Calculated properties

We ran r2SCAN on Nb3Mo2C [C2/m] and found that its magnetic moment is 0.00 μB/atom. When the (103) surface of Cs8MoAs14O4 [C2] is calculated with r2SCAN+rVV10, the specific surface energy is 0.19 J m-2. When SnF2 [C2/c] (nonmagnetic calculation) is calculated with r2SCAN+rVV10, the theoretical density is 5.19 g/cm³ and the atomization energy per atom is 4.19 eV per atom. Measurements on SnF2 (monoclinic, C2/c) find a density of 4.85 g/cm³. When CuMnO3 [P1] is calculated with r2SCAN+U, the formation energy from the elements is -1.34 eV per atom. We ran r2SCAN on Cu2AgIn3 [R-3m] and found that its magnetic moment is 0.00 μB/atom. When WTc2O7 (100) [I-4m2] is calculated with r2SCAN, the specific surface energy is 0.82 J m-2. When LaRuSi [P4/nmm] is calculated with r2SCAN+rVV10, the G-modulus is 41 GPa and the Young's modulus E is 104 GPa. We ran r2SCAN on SrZnS2 [Cmc2_1] and found that its formation energy from the elements is -1.68 eV per atom. When the (011) surface of FeNi2Ge3 [Pnma] is calculated with PBEsol, the specific surface energy is 1.73 J m-2. We ran r2SCAN on Pt3AgO [P4/nmm] and found that its magnetic moment is 0.00 μB/atom. We ran diffusion Monte Carlo on cohesion (with LDA's fixed nodes) on Mg5Be7As8 [C2/m] and found that its DMC atomization energy per atom is 3.15 eV per atom. When Zr2WRe3 [P6_3/mmc] is calculated with r2SCAN, the incompressibility is 254 GPa.